Computed values

the reaction Al(N(CH3)2)(Cp)* → Al(Cp)* + N(CH3)2* on Al-terminated θ-CuAl2(001) was studied in harmonic transition-state theory on rev-vdW-DF2 (remark: this method missed its lab check on barriers), where its log10 of the forward rate coefficient in s⁻¹ at 200 °C equals 4.3, its log10 of the forward rate coefficient in s⁻¹ at 300 °C equals 5.9, its log10 of the forward rate coefficient in s⁻¹ at 400 °C equals 7.0 and its log10 of the site-normalized backward rate constant in s⁻¹ at unit coverages, 300 °C equals 9.4.
Within LDA, perovskite SrTiO3 ((001) film at -3% biaxial strain, space group I4cm, pseudocubic axes a ≤ b, single domain at 0 K and fixed strain) (remark: the same calculation in r2SCAN+rVV10 missed its lab check; the cell is polar, so this may be a frozen ferroelectric's response; omits the quantum motion that keeps real SrTiO3 non-polar) is found to have an out-of-plane differential permittivity averaged over fields from −1 to +1 MV/cm of 50.6, a polarisation response to a 1 MV/cm field normal to the film, in the less polarisable sense of 3.72 μC/cm2 and an electrostatic energy density stored at 1 MV/cm in the dielectrically stiffer direction along the film normal of 1.80 J/cm³.
the gas-phase dissociation Al(OMe) → Al + OCH3 was studied in B2GP-PLYP-D3(BJ)//ωB97X-D3(BJ) (remark: not checked against measurements), where its bond dissociation energy D_0 equals 5.05 eV.
Within ωB97M-V//ωB97X-D3(BJ), the gas-phase ion-pair formation e⁻ + Mo(NtBu)2(OH)2 → Mo(NtBu)2(OH)⁺ + OH⁻ + e⁻ (remark: not checked against measurements) is found to have a minimum energy thermochemically required for the reaction at 0 K of 9.69 eV.
Within r²SCAN+rVV10//rev-vdW-DF2, the reaction CH3NH* → CH3* + NH* on Al/Ni-terminated NiAl(110) (remark: the same calculation in rev-vdW-DF2 missed its lab check) is found to have an intrinsic activation energy of the surface step, from the adsorbed reactant of 1.71 eV.
The reaction O-H* + SiMe3(NMe2) → O-SiMe3* + HNMe2 (first ligand exchange) on mixed OH- and H-terminated Si(100)-(2×1), one of each on every dimer, OH all on one side of the dimer row (surface supercell of 1.18 nm²) was studied in r²SCAN+rVV10 (remark: not checked against measurements), where its E_ads before reaction (negative = bound) equals -0.82 eV, its reaction energy from separated reactants to separated products equals -0.95 eV, its energy of the adsorbed products relative to the separated reactants, before desorption equals -1.27 eV and its desorption energy of the gaseous product equals 0.32 eV.
Within RPBE//rev-vdW-DF2, the splitting of surface-bound CH2OH into surface-bound HCHO and one hydrogen adatom on the (001) face of beta-Mo2N terminated by molybdenum and nitrogen (remark: the program warned about an electronic state) is found to have an intrinsic activation energy of the surface step, from the adsorbed reactant of 0.73 eV.
the decomposition SiClI* → SiI* + Cl* over Si-terminated PtSi(011), indexed with b < a < c was studied in r²SCAN+rVV10//rev-vdW-DF2 (remark: the same calculation in rev-vdW-DF2 missed its lab check), where its intrinsic activation energy of the surface step, from the adsorbed reactant equals 0.27 eV.
Within rev-vdW-DF2, the elementary step SiBr3I* + * → SiBr3* + I* on tetragonal MoSi2(112) with Si termination is found to have a silicon-iodine distance in the activated complex (bond being broken) of 3.51 Å, an imaginary frequency of the transition state (magnitude, rigid slab) of 33 cm-1, a q_ads(TS), net Bader charge of -0.90 e and a ZPE(TS) − ZPE(reactant state) of -0.01 eV.
cobalt impurity at the (11-23)[1-100] symmetric tilt boundary in hexagonal close-packed ruthenium (0.83 nm² per solute atom) was studied in r2SCAN (remark: only its sign was checked against measurements; the host has moments that may be an artifact), where its Rice-Wang embrittlement energy per solute atom, signed negative for embrittlers and positive for cohesion enhancers, solute at its lowest-energy site on either fracture surface equals -0.55 eV and its ΔW_sep (solute at its lowest-energy fracture-surface site) equals -0.11 J/m^2.
Within PBEsol, wurtzite ZnO with Na on 8.33% of the cation sites and Ga on 8.33% of the cation sites (stress-free, one quasi-random Zn40Na4Ga4O48 cell) (remark: not checked against measurements) is found to have a unit-cell dimension a of 3.255 Å and a unit-cell edge c of 5.231 Å.
Within LAK ΔSCF on r²SCAN geometries, a Zn atom (with a share of the trapped electrons; neighbours O at 1.91, 1.95 and 2.02 Å; nearest metal In at 2.60 Å; 2.06 Å from the defect) at an O vacancy holding one H (charge -1; as H on metal; the missing O was bonded to 2 Ga and 1 Zn; nearest metals In at 1.8 Å, Zn at 2.1 Å, Ga at 2.7 Å, In at 3.0 Å and Ga at 3.1 Å) in a-In–Ga–Zn–O with cation ratio In:Ga:Zn = 1:1:2 (remark: not checked against measurements; a learned potential made the glass; it may ionize in a larger cell; metals trap two of the electrons, and in HSE06 such forms are almost never as stable as charge +1; without the cell's charged background, about 0.2 eV higher per unit of positive charge) is found to have a zinc 2p core-level binding energy minus its mean value in the film without defects of -0.44 eV.
the gas-phase reaction SiCl3(CH2CH2CH3) + Si(OH)2(OSiH3)2 → Si(OH)(OSiH3)2(OSiCl2(CH2CH2CH3)) + HCl (second reactant: a molecular model of a geminal silanol; surface modeled: silica) was studied in transition-state theory with Eckart tunneling on PBE0-D3(BJ)//ωB97X-D3(BJ) (remark: not checked against measurements; part of the path wasn't followed, so the barrier may be higher), where its log10 of the high-pressure-limit rate constant (cm³ molecule⁻¹ s⁻¹) at 100 °C equals -24.8, its log10 of the high-pressure-limit rate constant (cm³ molecule⁻¹ s⁻¹) at 200 °C equals -23.3, its log10 of the high-pressure-limit rate constant (cm³ molecule⁻¹ s⁻¹) at 300 °C equals -22.3 and its log10 of the high-pressure-limit rate constant (cm³ molecule⁻¹ s⁻¹) at 400 °C equals -21.5.
Within ωB97M-V/SMD//B3LYP-D4 with 12 explicit outer waters, the aqueous half-reaction [RuO(OH)4] + H2O + 2 H⁺ + 2 e⁻ ⇌ [Ru(OH)4(H2O)2] (remark: the method's mean absolute error on like measurements is 0.19 V; a structure keeps a stray imaginary mode) is found to have a standard reduction potential E° versus the standard hydrogen electrode of 1.45 V.
Within ωB97M-V/SMD//B3LYP-D4 with 12 explicit outer waters, the aqueous [ZrF(OH)3(H2O)2] complex (octahedral, S = 0) is found to have a total IAO charge on the outer water molecules of 0.02 e.
Within LDA, wurtzite-type AlN doped with magnesium on 8.33% of the cation sites and oxygen on 8.33% of the anion sites (0 GPa, Al44Mg4N44O4 quasirandom supercell, single configuration) (remark: the same calculation in HSE06 missed its lab check) is found to have a calculated band gap (counting any defect levels) of 3.88 eV.
Ni–ring bond cleavage in adsorbed Ni(cyclo[C(CHCH3)CHCHCHCH]) on Ni(111), giving Ni* and cyclo[C(CHCH3)CHCHCHCH]* was studied in optB88-vdW//rev-vdW-DF2 (remark: this method puts whole depositions too far uphill), where its reaction energy with each species adsorbed separately equals -0.01 eV.
an Rh atom occupying an Ta site in amorphous Ta2N (averaged over sites) was studied in r2SCAN (remark: not checked against measurements; a learned potential made the glass; some hops differ from the host atom's; only 1 site gave a value; sites were chosen for an easy hop of the host's atom), where its binding energy of the solute–V_Ta pair at neighbouring sites (positive = bound) equals 0.02 eV and its activation energy offset from tantalum self-diffusion by vacancy hopping (migration energy difference minus vacancy binding energy) equals -0.14 eV.
Within r²SCAN-D4/SMD//B3LYP-D4 with 12 explicit outer waters, the aqueous equilibrium [Sc(H2O)7]³⁺ + C2H4NO2⁻ ⇌ [Sc(C2H5NO2)(OH)(H2O)4]²⁺ + 2 H2O (ligand, in any protonation state: glycinate) (remark: the same calculation in ωB97M-V/SMD missed its lab check; the method's mean absolute error on like measurements is 1.9 log units) is found to have a decadic logarithm of the complexation constant at 25 °C of 8.5.
gaseous GaMe(OH) (name: hydroxo(methyl)gallium) was studied in ωB97M-V//ωB97X-D3(BJ), where its cation relaxation energy (E_relaxed − E_neutral geometry) equals -1.07 eV and its ΔE_relax (anion, neutral geometry → anion geometry) equals -0.33 eV.
Ge–Si bond oxidation in Ge(SiH3)(OH)2-SiH3 (SiGe cluster model) by aqueous HOCl (stepwise oxidation mechanism, 3 additional explicit waters, etchant concentration 1 mol/L) was studied in r²SCAN-D4/SMD//B3LYP-D4 (remark: this method missed its lab check; the change with temperature is unreliable; ωB97M-V's barriers for Ge and SiGe are far above those from measured etch rates), where its log10 of the Eyring rate constant per bond (s⁻¹) at 80 °C and 1 M etchant equals 3.8.
Within HSE06 ΔSCF on r²SCAN+rVV10 geometries, a C atom (bonded to 2 H and 2 C; one of 2 alike) of intact adsorbed butanal on SiO2 (amorphous, dried, strained and exposed Si, free OH: 1.4/nm²) (adsorbate coverage of 0.69 per nm²) (remark: not checked against measurements; one small patch, and a learned potential made the glass; the surface is metastable, as it has a lower form; at best metastable, as a reacted form is lower) is found to have a core-level C 1s binding-energy shift (relative to C bonded to 2 H and 2 C in gaseous butanal, 1.50 and 1.52 Å from its heavy neighbours) of 0.81 eV.
Within r²SCAN+rVV10//rev-vdW-DF2, solid Zn(Et)2 (molecular crystal in the I41md structure, primitive cell of 2 formula units) (remark: the same calculation in rev-vdW-DF2 missed its lab check on differences between like compounds) is found to have an energy of sublimation in the static-lattice approximation of 79.7 kJ mol⁻¹ and a molar enthalpy of sublimation at T = 298 K of 75.4 kJ mol⁻¹.
Within r2SCAN, Sr incorporated on the Al sublattice in aluminum nitride (most favourable atomic arrangement for each defect charge) (remark: not checked against measurements) is found to have an acceptor level (0/1-) above Ev of 0.87 eV, a rate of change with pressure of ET − EV for the (0/-1) level of 4 meV/GPa and a d(EC − ET)/dp, 0/-1 level of 38 meV/GPa.